1. CaYPt4In2 (P-6m2): BLYP theoretical electronic band gap 0.00 eV
2. InN (P63/mmc): HSE12 theoretical electronic band gap 0.79 eV; vs lab value: InN (P63mc): band gap 0.69 eV
3. Sn5GeAs6 (Cm, monoclinic): BEEF-vdW (remark: doubtful: the gap is so narrow that the bands may be crossed or inverted) theoretical electronic band gap 0.12 eV
4. tristrontium dibismuthide (P-3m1, trigonal): r²SCAN+D4 theoretical electronic band gap 0.70 eV
5. Hg2Te2Se3S (Cm): r²SCAN+D4 theoretical electronic band gap 0.59 eV
6. Tl2ZrCl4IBr (Cm), +1.5% biaxial strain in the (001) plane: GLLB-SC theoretical electronic band gap 4.33 eV
7. Si3C (P3m1, trigonal), at 12 GPa: WC theoretical electronic band gap 0.00 eV
8. Zn2Sn2BiP2As (C2): DFT (PBEsol) theoretical electronic band gap 0.00 eV
9. NbPt6Ga (P4/mmm): HSE06 hybrid DFT theoretical electronic band gap 0.00 eV
10. Sc2Ga3N5 (Imm2), on the lattice of Sc2Al3N5: HSE06 hybrid DFT theoretical electronic band gap 3.65 eV
11. CaPdAl6 (P4/mmm, tetragonal), -0.8% biaxial strain in the (001) plane: HSE06 hybrid DFT theoretical electronic band gap 0.00 eV
12. Cd4ZnSeTe4 (I-4m2, tetragonal), -1.5% biaxial strain in the (001) plane: DFT (PBEsol) theoretical electronic band gap 0.56 eV